Calculated properties

According to DFT-r2SCAN, C-type lutetium pyrosilicate has a formation energy of -3.47 eV/atom.
At the DFT-r2SCAN level, Ca3FeO4 (space group Cm, #8) shows a volume of 12.7 Å³/atom.